crystal; case; method; remark; result
α-cristobalite SiO2(101) with 4.9 single Si-OH groups per nm²; reaction O-H* + SiMe3(OMe) + NH3 → O-SiMe3* + MeOH + NH3 (first ligand exchange), 1.63 nm² cell; HSE06-D3(BJ)//r²SCAN+rVV10; "r2SCAN+rVV10 missed its lab check on barriers; a higher saddle may lie on the way; a lower path may exist; the saddle covers only a later part of the step; the saddle covers only part of the step"; reverse reaction barrier relative to the adsorbed product state 1.25 eV
bare monoclinic HfO2(-111); ligand transfer O* + SiF4 → O-SiF3* + F*, which hands F to a top Hf atom (originally bonded to 6 O), 1.31 nm² cell; HSE06-D3(BJ)//r²SCAN+rVV10; "not checked against measurements; a higher saddle may lie on the way; the saddle covers only a later part of the step; the saddle covers only part of the step"; reverse reaction barrier 0.12 eV
Si3N4 (amorphous, surface NH2: 4.3 nm⁻², surface NH: 4.3 nm⁻²); etch step (*N)2(*NH)Si(NH2) + HF(g) → (*N)2(*NH)SiF + NH3(g) (HF replacing NH2, with a neighbouring group of the surface as the proton's relay), at the Si that starts bonded to N at 1.71, N at 1.71, N at 1.81 and N at 1.85 Å, whose 1.71 Å bond breaks, 1.16 nm² cell; RPBE//r²SCAN+rVV10; "r2SCAN+rVV10 missed its lab check on barriers; its edge-sharing tetrahedra may be unusually reactive; one patch of a glass that a learned potential made; one site of one small amorphous model; other bonds change too; the surface is metastable, as it has a lower form"; activation energy of the reverse reaction starting from the adsorbed products 1.73 eV
(2×1) Si(100) with Cl on every dimer atom, one each; "etch step Cl(g) → Cl (on its neighbour Si), with the surface's Si-Si parted (the first reaction of Cl• near the C-Si back bond of (*Si)2CCl2; once the site has reacted with 1 Cl2; C in place of the reacting Si atom), 1.18 nm² cell"; r²SCAN+rVV10; "this method missed its lab check on barriers; a lower path may exist; another bond may react more easily; includes the strain of a crowded layer; its electronic state is in doubt; semilocal DFT tends to lower or remove radicals' barriers; the etchant has already bound at the start; the path was followed in a higher electronic state; the saddle covers only part of the step; the saddle may be that of another motion"; reverse reaction barrier 1.40 eV